Calculated properties

Task: estimate the DFT (r2SCAN) result for monoclinic Au1 Ru3 Sc1 [P2/c].
Answer: volume 15.7 Å³ per atom

Q: What does r2SCAN+rVV10 give for Ni3PdSb3 [P-3m1]?
A: The density is 9.08 g/cm³, the energy above competing phases is 62 meV/atom, the cohesive energy is 4.17 eV/atom and the states at Fermi level is 0.56 per eV per atom.

Q: What does r2SCAN+rVV10 give for tetragonal Bi4 Nb1 [P4/mcc]?
A: The net magnetic moment is 0.00 μB per atom.

Q: What does DFT (r2SCAN) give for tetragonal N2 O1 Ta2 [I4/mmm]?
A: The volume is 11.5 Å³ per atom.

Q: What does DFT (r2SCAN) give for rhombohedral Ba3 O9 Ru2 [R-3c]?
A: The shear modulus is 31 GPa and the Young's modulus is 83 GPa.

Task: estimate the PET-OMat, harmonic, on a structure that the potential relaxed and DFT didn't result for V2AuGe [I4/mmm].
Answer: lowest optical phonon at Γ (negative if imaginary) by a learned potential 131 cm⁻¹, highest phonon at Γ without the LO shift by a learned potential 268 cm⁻¹, lowest phonon among the waves that double the cell (negative if imaginary) by a learned potential 64 cm⁻¹, most imaginary phonon (negative, or 0 if there is none) by a learned potential 0 cm⁻¹, top of the phonon spectrum by a learned potential 289 cm⁻¹ and mean phonon frequency by a learned potential 167 cm⁻¹

Task: estimate the r2SCAN+rVV10 result for cubic O8 Si1 Sn6 [F-43m].
Answer: formation energy -1.72 eV per atom

Task: estimate the r2SCAN+rVV10 result for orthorhombic Bi2 Mn2 Pd1 [Imm2].
Answer: formation energy -0.11 eV per atom

Q: What does DFT (r2SCAN) give for the (101) surface of Li5NbP3 [Imm2]?
A: The surface energy is 0.57 J/m².

Q: What does DFT (r2SCAN) give for the cubic Mn3 Sn1(221) surface [Pm-3m]?
A: The surface energy is 1.25 J/m².

Task: estimate the DFT (r2SCAN) result for trigonal Fe2 Rh3 Si1 [P-3m1].
Answer: net magnetic moment 1.37 μB per atom

Q: What does DFT (r2SCAN) give for monoclinic Ga1 Hf1 N2 [C2/m]?
A: The net magnetic moment is 0.00 μB per atom.

Q: What does DFT (r2SCAN) give for YNbF6 [P21/m]?
A: The volume is 14.8 Å³ per atom.

Task: estimate the DFT (r2SCAN) result for rhombohedral Ge1 Hf2 Mn3 [R-3m].
Answer: density 10.45 g/cm³, energy above competing phases 91 meV/atom, cohesive energy 4.70 eV/atom and states at Fermi level 0.72 per eV per atom

Task: estimate the r2SCAN+DMFT on the frontier bands at 600 K with J = 0 eV, paramagnetic result for rhombohedral K1 Te2 Ti1 [R-3m] (j: 0.0, bands: r2scan, kelvin: 600).
Answer: paramagnet's lasting local moment along one axis by DMFT on the frontier bands 1 μB

Task: estimate the r2SCAN+rVV10 result for tetragonal Br4 K1 Tl1 [I41/a].
Answer: shear modulus 6 GPa and Young's modulus 16 GPa